{"compound": "InAgGeTe2S2", "space_group": "C2", "method": "MS-B86bl", "formation energy [eV atom⁻¹]": -0.2}
{"compound": "Ti2BaN3", "space_group": "Immm", "method": "r2SCAN+SOC", "formation energy [eV atom⁻¹]": -1.6}